formula; symmetry; case; functional; calculated E_g [eV]; lab value
C₁₆H₁₁BrO; P2₁/c, no. 14; pressure: 2 GPa; HSE06+D3; 2.56; -
CSi₇; P-4m2, no. 115; ε_[110] = -1.5%, uniaxial; GFN1-xTB (tight binding); 0.00; -
Mg₅ZnSe₃Te₃; P3m1, no. 156; biaxial ε_∥ = +0.75%, (11-20) plane; TPSSh; 2.42; -
alpha-mercury sulfide; -; -; LDA (VWN); 1.50; band gap = 2.0 eV (hexagonal, 300 K)
Cu₃AsSe₄; I-42m, no. 121; -; mBEEF; 0.00; band gap = 0.88 eV (298 K)
Ag₂Si₃; P6₃/mmc, no. 194; -; optB88-vdW; 0.00; -
V2O5; Pbam; on the lattice of Ta2O5; r2SCAN0; 2.80; unstrained V2O5 (Pmmn): band gap = 2.4 eV
MgPd5Al4; P4/mmm; -2% biaxial strain in the (100) plane; SCAN; 0.00; -